Calculated properties

rev-vdW-DF2 gives SiH3CH3* ⟶ CH3* + SiH3* on Co/Si-terminated CoSi(100) with a CH2CHCH2 areal density of 3.4 per nm² (A = 1.17 nm²) (remark: this method missed its lab check on clean surfaces' barriers; the layer rearranges into a higher form than its reference, and a lower one may exist) an ETS − EIS, with the adsorbed reactant as initial state of 1.11 eV, a reverse activation barrier from the separately adsorbed products of 0.83 eV and an apparent activation energy relative to the gas-phase reactant of 0.41 eV.
hybrid DFT (HSE06) predicts that a nitrogen interstitial in HZO (HfZrO4) (#7) (net spin moment: 1 μB for charge 0, 0 μB for charge -1) (remark: such values missed their lab check) has a lattice relaxation energy in charge state 0, starting from the relaxed structure of charge state -1 of 1.76 eV and a lattice relaxation energy in charge state -1, starting from the relaxed structure of charge state 0 of 1.67 eV.
DD-PBE0 on HSE06 geometries gives Mn on Si's site in Si2N2O (Cmc21) (charge +1, spin 1, about C1 symmetry, nucleus: Si with 1 O at 1.61 Å and 3 N at 1.71 to 1.77 Å, 3.07 Å from the atom with the most spin, mean of 2 alike) (remark: the isotropic part lacks core polarization) a ²⁹Si isotropic hf coupling (Axx + Ayy + Azz)/3 of -8.05 MHz and a ²⁹Si dipolar hyperfine coupling T (A∥ = a_iso + 2T) of -1.05 MHz.
r²SCAN+rVV10 on rev-vdW-DF2 geometries gives an ordered monolayer of the aminosilane C12H29NSi (O-H* + R-SiMe2(NMe2) → O-SiMe2R* + HNMe2, R = octyl) on hydroxylated rutile SnO2(110), with 4.7 terminal OH and 4.7 bridging OH per nm² (3.11 molecules per nm², 2 per cell) (remark: this kind of calculation missed its lab check; sensitive to the slab's thickness; such changes were mostly too negative) a Φ_coated − Φ_uncoated (step in E_vac at zero band bending) of -0.36 eV.
r²SCAN on r²SCAN+rVV10 geometries gives a C atom (in C4H9O; bonded to 3 H and C; one of 3 alike) of reacted tBuOH (split into C4H9O (on Hf) and H (on O)) on bare m-HfO2(-111) surface (at a coverage of 0.76/nm²) (remark: other products may be lower) an atoms-in-molecules (AIM) charge on C in the ground state of 0.00 e, a Bader charge on core-ionised C, counting the hole's positive charge of -1.09 e, a gain in QTAIM electron population of the adsorbate due to the core hole (exaggerates the charge transfer) of 0.14 and a CLS_max − CLS_min for C 1s over like atoms (initial state) of 0.42 eV.
DFT (PBEsol) gives the band of the Si-O stretch of OH bonded to Si (mixed with the motion of the slab's own bonds; the lower in wavenumber of 2 such; one mode per cell) at the reacting site after the step O-H* + SiH3(NiPr2) → O-SiH3* + HNiPr2 on hydroxylated α-cristobalite SiO2(101) (single silanols, 4.9 OH/nm²) (simulation cell of 1.6 nm²) (remark: another conformer than in r2SCAN+rVV10; the product may have lower forms) a mean bond distance of the stretching bonds of 1.638 Å.
DFT-LDA predicts that GaN:Mg,Mo (6.25 and 2.08 cat%, respectively), layered hexagonal structure with the layers fixed flat (σ = 0, single SQS configuration, Ga44Mg3MoN48) (remark: not checked against measurements) has an a-axis lattice parameter of 3.298 Å and a unit-cell dimension along the c axis of 4.638 Å.
collision-limit rate theory on ωB97M-V//ωB97X-D3(BJ) gives the gas-phase ligand exchange WH3Cl3 + BH3 → WH4Cl2 + BH2Cl (remark: not checked against measurements; no saddle was found, and the real rate may be far lower; the path was sought to a higher form of the product, so it may be slower) a log10 of an upper limit on the reaction probability per collision at 100 °C in the high-pressure limit of -0.1, a log10 of an upper limit on the reaction probability per collision at 200 °C in the high-pressure limit of -0.1, a log10 of an upper limit on the reaction probability per collision at 300 °C in the high-pressure limit of -0.1 and a log10 of an upper limit on the reaction probability per collision at 400 °C in the high-pressure limit of -0.1.
DFT (r2SCAN) gives a Si vacancy near the interface of Al2O3 on the (0001) face of 4H-SiC (0.8 Å into 4H-SiC from interface 1, the Si face (0001) against Al2O3, site bonded to 3 C + 1 O) (remark: one site in one model; the defect moves or rebonds away from this site; includes a wider rearrangement of the stack; not converged with the cell's size; a broken-symmetry spin state; the same calculation in HSE06 missed its lab check) an effective correlation energy U (negative for negative-U behavior), charge state -2 of -0.93 eV.
optB88-vdW//rev-vdW-DF2 gives the reaction Hf(N(CH3)2)(NH2)(Cp)* → Hf(HN(CH3)2)Cp(NH)* on Hf/N-terminated HfN(100) (remark: this method puts whole depositions too far uphill) a reaction energy E_rxn, non-interacting separate adsorbates of 1.39 eV.
DFT (r2SCAN) predicts that an H atom (of a hydroxyl; nearest O at 0.981 and 1.77 Å; its O has Ga at 1.88 Å (which has 4 O), Zn at 1.94 Å (4 O)) at interstitial H (charge +1; as a hydroxyl; nearest metals Zn at 2.3 Å, Zn at 2.3 Å, Ga at 2.4 Å, Zn at 2.5 Å and Ga at 3.0 Å) in amorphous Ga-Zn oxide (Ga:Zn = 1:1) (remark: such values missed their lab check, which had only other elements; a learned potential made the glass) has a ²H NMR quadrupolar coupling parameter C_Q of 0.235 MHz and a quadrupolar asymmetry of 0.07.
PBEsol on r²SCAN+rVV10 geometries gives a free-standing (0001) film of 6 cation layers cut from wurtzite (P63mc) ZnO (2×2 cell, with 4 × (Cl⁻ added on the positive face and H⁺ added on the negative face) per 36 Å² cell) (remark: not checked against measurements; some molecules are loosely bound and turn easily; sensitive to the arrangement of H) a ΔE_vac (P+ surface minus P− surface) of 3.04 eV.
DFT (r2SCAN) gives chromium-doped wurtzite GaN (8.33% of cation sites) (zero stress, one Ga44Cr4N48 SQS supercell, coherent switching path through the planar layered-hexagonal structure) (remark: not checked against measurements) an energy barrier to polarisation reversal, ΔEb of 411.9 meV per formula unit and a relative energy of the reversed state (initial state = 0, dopants not redistributed) of 0.0 meV per formula unit.
DFT (PBEsol) gives Ru transport along the Σ5 (001) twist grain boundary in fcc Ir (remark: the same calculation in r2SCAN missed its lab check; not relaxed in its magnetic state) a ΔE for moving the solute from its most stable bulk Ir site to the segregation site (negative = downhill) of -0.04 eV.
BEEF-vdW on rev-vdW-DF2 geometries predicts that an ordered monolayer of the aminosilane C12H29NSi (O-H* + R-SiMe2(NMe2) → O-SiMe2R* + HNMe2, R = octyl) on Si(111), with one OH on each top Si atom (areal density 2.61 nm⁻², 1-molecule supercell) (remark: not checked against measurements) has an average reaction energy per adsorbate (uncoated surface and gas as reference, negative = favourable) of -1.13 eV.
B3LYP-D4/C-PCM gives the first intermediate in the aqueous cleavage of the Ge-O bond of GeF3-OSi(OH)3 (a cluster model of a silicate of Ge) by HCl (3 further explicit waters, etchant at 1 mol/L, its parts already together, associative path; at this point: adduct) an interatomic distance r(Ge-O) for the bond to the departing group of 1.774 Å, an internuclear separation R(Ge–Cl) of the new bond of 2.175 Å and a ∠(new bond, bond to LG) of 120 deg.
HISS gives missing oxygen atom in amorphous In-Sn oxide with an In-to-Sn atomic ratio of 1:1 (remark: a learned potential made the glass; not checked against measurements) a σ(Em,min) over sites, single vacancy hop, q = +2 of 0.37 eV.
LAK on r²SCAN geometries predicts that an O atom (bonded to 1 In and 2 Zn; 1.76 Å from the defect) at interstitial H (charge +1; as a hydroxyl; nearest metals Zn at 2.2 Å, Zn at 2.4 Å, Zn at 2.4 Å, Zn at 2.7 Å and In at 2.7 Å) in amorphous indium-zinc oxide (1:5 In:Zn) (remark: such values missed their lab check; a learned potential made the glass; includes a lasting rearrangement of the glass) has a ¹⁷O quadrupolar coupling constant C_Q of 3.50 MHz.
ωB97M-V/SMD//B3LYP-D4 with no outer waters gives the aqueous conversion of [In(C3H4N2)2(OH)(H2O)3]²⁺ (octahedral, singlet, ligand bound by 2 ring N, protonated at ring N ×2) to [In(C3H4N2)2(OH)(H2O)2]²⁺ (trigonal bipyramidal, singlet, ligand bound by 2 ring N, protonated at ring N ×2) (balanced by liquid water; ligand, in any protonation state: pyrazole) (remark: not checked against measurements) a change in standard Gibbs free energy at 25 °C of 22.5 kJ/mol.
r²SCAN on HSE06 geometries gives a germanium-on-aluminum substitution paired with a lanthanum-on-aluminum substitution in sapphire (alumina) (charge +2, spin 1/2, about C1 symmetry, nucleus: O with 3 Al at 1.87 to 1.94 Å, 1 O at 2.09 Å and 1 La at 2.21 Å, 2.09 Å from the atom with the most spin) a ¹⁷O quadrupole coupling constant of -4.71 MHz and a site spin magnetisation (Voronoi-cell integration) of 0.337 electrons.
r²SCAN+rVV10 gives the band of the C-H stretch of CH3 bonded to N (the lower in wavenumber of 2 such; one mode per cell) at the reacting site after the step SiMe3(NMe2) → SiMe3* + NMe2* on clean InAs(110) (simulation cell of 1.6 nm²) (remark: the product may have lower forms) a mean bond distance of the stretching bonds of 1.105 Å and a k∥ (Cartesian, interatomic, along the bond) of 26.2 eV/Å².
HISS predicts that a C adatom dangling bond above a second-layer C, backed by three Si, near the SiO2/4H-SiC interface on the polar faces (0.5 Å into the amorphous SiO2 from interface 1, the Si face, (0001), of 4H-SiC against SiO2, total charge 0, reaction: C• + HF → C-F + H) (remark: one path at one site in one model; an end point may not be fully relaxed; not checked against measurements) has a ΔE(∞), reactants and products each at infinite separation of 1.19 eV.
HSE06 ΔSCF on r²SCAN geometries predicts that an O atom (neighbours Ga at 1.80 Å (which has 3 O), Ga at 1.95 Å (5 O), Zn at 1.95 Å (4 O); 2.7 Å from the defect) at an O vacancy (charge +2; the missing O was bonded to 1 In, 1 Ga and 1 Zn; nearest metals Ga at 2.4 Å, Zn at 2.6 Å, In at 2.6 Å, Ga at 2.8 Å and Ga at 2.9 Å) in amorphous In-Ga-Zn-O (In:Ga:Zn = 1:4:1) (remark: not checked against measurements; a learned potential made the glass; without the cell's charged background, about 0.2 eV higher per unit of positive charge) has an O 1s BE shift vs. mean O BE of the defect-free film of 0.87 eV.
r²SCAN+rVV10 gives the reaction WF5* → WF4* + F* (further dissociation; following WF6 → WF5* + F*; the grafted W is bonded to one Pt of the surface) on bare Pt(111) surface (surface supercell of 1.07 nm²) (remark: not checked against measurements; its electronic state is in doubt) a barrier height of 0.81 eV and a reverse activation energy of 0.08 eV.
hybrid DFT (HSE06) predicts that Ga on Cd's site in Mg3CdTe4 (P-43m) (an ordered alloy) (remark: a charge may not be stable; this method missed its lab check on levels) has a ZPL energy for hole capture by the 0 charge state of 2.08 eV, a dFC (hole capture, initial charge state 0) of 0.48 eV, an average phonon energy for hole capture in charge state 0 of 19 meV, a lower bound on the HR factor for hole capture at charge 0 of 25.2, a classical barrier ΔEb for non-radiative hole capture in the 0 charge state of 1.33 eV and an Eem (radiative h⁺ capture, initial charge 0) of 1.60 eV.
LAK on r²SCAN geometries gives an O atom (bonded to 3 In and 1 Zn; 3.96 Å from the defect) at interstitial H (charge +1; as a hydroxyl; nearest metals Zn at 2.2 Å, In at 2.5 Å, Zn at 2.5 Å, In at 2.5 Å and In at 2.6 Å) in amorphous In-Ga-Zn-O (In:Ga:Zn = 5:1:6) (remark: such values missed their lab check; a learned potential made the glass) a ¹⁷O quadrupolar coupling constant C_Q of 1.80 MHz.
LAK on r²SCAN geometries predicts that an O atom (bonded to 2 Ga and 1 Zn; 1.81 Å from the defect) at interstitial H (charge -1; as a hydroxyl; nearest metals Ga at 2.3 Å, Zn at 2.4 Å, Ga at 2.6 Å, Ga at 3.1 Å and Zn at 3.2 Å) in amorphous gallium-zinc oxide (5:1 Ga:Zn) (remark: such values missed their lab check; a learned potential made the glass; metals trap two of the electrons) has a ¹⁷O quadrupolar coupling constant C_Q of 3.74 MHz.
HISS gives nitrogen substituting for oxygen in amorphous indium gallium zinc oxide (In:Ga:Zn = 5:1:3) (O site, originally CN = 3 with r(O–Zn) = 1.91, 1.99 Å and r(O–In) = 2.25 Å) (remark: a learned potential made the glass; not checked against measurements, and a related check on crystals missed; a single hole may be bound too weakly; one site in one model) a donor level (+1/0) below Ec of 0.17 eV.
ωB97M-V/SMD//B3LYP-D4 gives the second intermediate in the aqueous cleavage of the Si-N bond of SiCl(OH)2-NHSiH3 (a cluster model of nitride with leftover Cl) by OH⁻ with N(CH3)4⁺ (3 further explicit waters, etchant at 1 mol/L, its parts already together, associative path; at this point: adduct) a Wiberg bond index of the Si–N bond to the leaving group of 0.42, an IAO-derived charge of the silicon center of 1.75 e and a partial charge on the leaving nitrogen from intrinsic atomic orbital analysis of -0.95 e.
DFT (r2SCAN) gives a regular In-O bond near the interface of Al2O3-covered In0.5Ga0.5As(001) (cation-terminated) (0.5 Å into the amorphous Al2O3 from interface 1, the upper cation-terminated (001) face of In0.5Ga0.5As against Al2O3, total charge 0, reaction: In-O + H2O → In-OH + H-O) (remark: one path at one site in one model; the products have a lower arrangement; only H's modes are counted, with one too many at the saddle; not checked against measurements) a ZPE correction to the forward barrier (H) of -0.006 eV, a zero-point vibrational energy (ZPVE) correction to the forward barrier height, deuterium case of -0.005 eV, a ΔZPE‡_rev (H) of 0.022 eV, a change in reverse barrier height due to zero-point energy, D case of 0.016 eV, a change in reaction energy due to zero-point energy, for hydrogen of -0.029 eV and a ZPE(final state) − ZPE(initial state), D isotope of -0.020 eV.
DFT (r2SCAN) gives the Ta-F complex formed by replacing two Cu atoms with one Ta and one F in copper (Cu) (#225) (108-site cell, d = 4.18 Å (sites 3.57 Å apart), no host neighbours in common) (remark: this method missed its lab check on indium's pairs in Cu and Ag; the interaction reaches far, so further shells and periodic images may matter) a binding energy of the complex (positive if association is favoured) of -0.041 eV.
r²SCAN+rVV10 gives a surface Ga atom (bonded to 3 O, and to O of the adsorbate; 0.2 Å below the adsorbate-free surface's top heavy atom) beside intact adsorbed MeOH on bare β-Ga2O3(010) (coverage 0.73 per nm²) (remark: the surface is metastable, as it has a lower form) a smallest bonded Ga–O distance of 1.76 Å, a longest Ga–O bond length of 1.86 Å and a length of the Ga-O bond to the adsorbed species of 1.95 Å.